{"compound": "CoSi(100) slab with one Rh atom substituted at the Co site 3.0 Å below its Co/Si-terminated surface", "method": "r2SCAN+rVV10 on rescaled rev-vdW-DF2 geometries", "remark": "the same calculation in rev-vdW-DF2 missed its lab check on pure metals; the slab may have a lower magnetic state", "segregation energy ΔE_seg referenced to a like site 4.3 Å beneath the surface (negative values favour this site) [eV]": -0.08}
{"compound": "Cl loss from SiCl4* to give SiCl3* and Cl* on the Si-terminated (10-12) facet of TaSi2 already carrying 11.8 Si adatoms per nm²", "system": "1.53 nm² surface supercell", "method": "rev-vdW-DF2", "remark": "DFT didn't follow the whole path", "breaking Si-Cl bond distance at the TS [Å]": 2.25, "TS imaginary mode frequency with a frozen slab (absolute value) [cm-1]": 41, "net Bader charge on the adsorbate in the activated complex [e]": -0.52, "ZPE correction to E_a,fwd [eV]": -0.03}
{"compound": "α-cristobalite SiO2(101) with a single-silanol surface concentration of 4.9 × 10¹⁴ cm⁻²", "system": "reaction O-InMe2* + MeNH2 → O-InMe(NHMe)* + CH4 (co-reactant's ligand exchange; following O-H* + InMe3 → O-InMe2* + CH4; the grafted In is bonded to one O and one OH of the surface), 1.63 nm² surface cell", "method": "HSE06-D3(BJ)//r2SCAN+rVV10", "remark": "not checked against measurements", "net energy change from isolated reactants to isolated products at the most favorable site examined [eV]": -0.59}
{"compound": "Ge(110) terminated with one F per outermost Ge atom", "system": "etch step (*Ge)(*GeF)GeF2 + Br2(g) → (*Ge)GeBrF2 + *GeBrF (Br2 breaking the Ge-Ge chain bond; once the site has reacted with 1 F2), surface unit cell of 1.36 nm²", "method": "r2SCAN+rVV10", "length of the new Ge-Br bond in the product (shorter of two) [Å]": 2.26, "length of the new Ge-Br bond in the product (longer of two) [Å]": 2.27}
{"compound": "a-InGaZnO (In:Ga:Zn = 3:2:1)", "system": "In atom (bonded to 6 O at 2.10 to 2.29 Å), pristine, quenched model 7", "method": "r2SCAN meta-GGA", "remark": "such values missed their lab check, which had only other elements; a learned potential made the glass", "¹¹⁵In NQCC (C_Q) [MHz]": -162, "quadrupolar asymmetry": 0.67}
{"compound": "the reaction AlCl* → Al* + Cl* on Al/Rh-terminated RhAl(110) precovered with 5.9 Cl per nm²", "system": "1.01 nm² cell", "method": "harmonic transition-state theory on r2SCAN+rVV10//rev-vdW-DF2", "remark": "the same calculation in rev-vdW-DF2 missed its lab check on clean surfaces' barriers; any barrier to entering the layer is left out; only an estimate, as no saddle converged", "log10 of the reactive sticking probability at 300 °C, assuming no blocking by the layer": 0.0}
{"compound": "VO(H3SiO4)2(H2O)3⁺ (aq)", "system": "octahedral, singlet, ligand bound by 2 O, protonated at O ×6; ligand, in any protonation state: silicate", "method": "ωB97M-V/SMD//B3LYP-D4 with 12 explicit outer waters", "total intrinsic atomic orbital (IAO) charge on the outer waters [e]": 0.59}
{"compound": "Cl elimination from adsorbed SiCl2I2 to adsorbed SiClI2 on Si-terminated ZrSi2(021) (lattice axes c < a < b)", "method": "harmonic transition-state theory on rev-vdW-DF2", "remark": "this method missed its lab check on barriers; the path may rise further; only an estimate, as no saddle converged", "log10(k_f/s⁻¹) at 200 °C": 10.2, "log10(k_f/s⁻¹) at 300 °C": 10.5, "log10(k_f/s⁻¹) at 400 °C": 10.7, "log10 of the reverse rate constant in s⁻¹ at 300 °C, per site at unit coverages": -2.3, "reactive sticking coefficient at 300 °C (log10)": -0.1}